With LAK on r²SCAN geometries, we obtain for a Zn atom (bonded to 4 O; 2.66 Å from the defect) at interstitial H (charge +1; as a hydroxyl; nearest metals Zn at 2.6 Å, Zn at 2.7 Å, Zn at 2.8 Å, Zn at 3.0 Å and Zn at 3.0 Å) in a-GaZnO (Ga:Zn = 1:5) (remark: such values missed their lab check; a learned potential made the glass; includes a lasting rearrangement of the glass) a zinc-67 quadrupolar coupling C_Q of 17.5 MHz.